| Compound | Symmetry | System | Theory | Remark | Formation energy E_f [eV] |
|---|---|---|---|---|---|
| F2 K1 O2 P1 | Pnma | neutral O self-interstitial (Oᵢ), 24-atom cell, chemical potentials of the pure elements | PBEsol | - | 1.7 |
| ordered PbS₀.₁₂₅Te₀.₈₇₅ | P1̄ | neutral Te-on-Pb antisite (Te_Pb) (site 4 of 4), 32-atom cell, chemical potentials of the pure elements | PET-OMat-S (machine-learned potential) | - | 1.6 |
| InAl7P2As6 | R3m | neutral Al vacancy (site 1 of 7), 48-atom cell, from the pure elements | r2SCAN+D3(BJ) | - | 4.7 |
| Cu2 O10 P2 U1 | C2/m | neutral interstitial H (Hᵢ), 30-atom cell, chemical potentials of the pure elements | PBEsol | - | -0.9 |
| SrBi2O6 | P-31m | neutral Sr-on-Bi antisite, 27-atom cell, from the pure elements | PET-OMat-S (machine-learned potential) | - | 2.1 |
| Ta2WMoN4 | P3m1 | neutral W-on-Ta antisite (site 2 of 2), 32-atom cell, from the pure elements | LDA | doubtful: it includes the strain energy of another functional's geometry | 1.6 |
| C2 Mg1 S1 Sc4 | P6̄m2 | neutral S-on-C antisite (S_C), 32-atom cell, chemical potentials of the pure elements | r2SCAN+rVV10 | - | -2.4 |
| Al8 Ca3 Y1 | P3m1 | neutral interstitial B (Bᵢ), 36-atom cell, chemical potentials of the pure elements | AM05 | doubtful: it includes the strain energy of another functional's geometry | 1.6 |
| Pt2 Ru1 Sc3 | P4/mmm | neutral Ru-on-Pt antisite (Ru_Pt), 24-atom cell, chemical potentials of the pure elements | r2SCAN+rVV10 | doubtful: it includes the strain energy of another functional's geometry | 1.2 |
| Mg3ScPt12 | P4/mmm | neutral Pt vacancy (site 2 of 5), 32-atom cell, from the pure elements | PBEsol | - | 2.1 |
| Ga6AlAs7 | Imm2 | neutral Ga vacancy (site 3 of 3), 28-atom cell, from the pure elements | LDA | doubtful: it includes the strain energy of another functional's geometry | 3.6 |
| ordered BaGa₀.₅Al₀.₅ | R3m | neutral vacant Ga site (Va_Ga), 28-atom cell, chemical potentials of the pure elements | r²SCAN | - | 2.3 |
| Ag1 Bi1 In1 | F4̄3m | neutral vacant Ag site (Va_Ag), 24-atom cell, chemical potentials of the pure elements | r²SCAN | - | 0.0 |
| Cr1 S4 Se2 W2 | P3m1 | neutral Cr self-interstitial (Crᵢ), 36-atom cell, chemical potentials of the pure elements | LDA | doubtful: it includes the strain energy of another functional's geometry | 2.8 |
| Al2 In3 N1 P4 | Cm | neutral In self-interstitial (Inᵢ), 30-atom cell, chemical potentials of the pure elements | SCAN+rVV10 | doubtful: it includes the strain energy of another functional's geometry | 3.3 |
| Co7 Ge2 Si2 | P6̄m2 | neutral Co-on-Si antisite (Co_Si), 33-atom cell, chemical potentials of the pure elements | PBEsol | - | 2.1 |
| In5 Sn1 Y2 | Pbam | neutral In-on-Sn antisite (In_Sn), 32-atom cell, chemical potentials of the pure elements | r²SCAN | - | -0.1 |
| Cu1 Mg3 Pt2 Y3 | P31m | neutral vacant Pt site (Va_Pt), 27-atom cell, chemical potentials of the pure elements | PBEsol | - | 2.9 |
| Cd2 Hg1 Mg1 Te4 | P3m1 | neutral vacant Te site (Va_Te) (next to 1 Hg and 3 Mg), 32-atom cell, chemical potentials of the pure elements | MACE-MPA-0 (machine-learned potential) | - | 2.0 |
| C3 N1 Nb6 | R3 | neutral vacant C site (Va_C) (site 2 of 3), 40-atom cell, chemical potentials of the pure elements | PET-OMAD-S (machine-learned potential) | - | 1.9 |
| Ca3 N1 Tl1 | Pm3̄m | neutral Ca-on-Tl antisite (Ca_Tl), 40-atom cell, chemical potentials of the pure elements | PBEsol | doubtful | 1.6 |
| BaMg4Ge3 | P4/mmm | neutral Ge vacancy (8-fold site), 32-atom cell, from the pure elements | r2SCAN+SOC | doubtful: it includes the strain energy of another functional's geometry | 2.6 |
| Co2 La1 Y1 | Amm2 | neutral Y-on-La antisite (Y_La), 28-atom cell, chemical potentials of the pure elements | PBEsol | - | -0.3 |
| ordered Cd₀.₂₅Zn₀.₇₅Te | R3m | neutral vacant Te site (Va_Te) (site 1 of 4), 32-atom cell, chemical potentials of the pure elements | MACE-MPA-0 (machine-learned potential) | - | 2.7 |